InGaZnO4 in a low-density amorphous state at 4.75 g/cm³, Ga atom (bonded to 4 O; 2.87 Å from the defect) at interstitial H (charge +1; as a hydroxyl; nearest metals Ga at 2.6 Å, In at 2.8 Å, Ga at 2.9 Å, Zn at 3.0 Å and Zn at 3.4 Å) by LAK on r2SCAN geometries (remark: such values missed their lab check; a learned potential made the glass) -> ⁷¹Ga QCC (C_Q) 20.1 MHz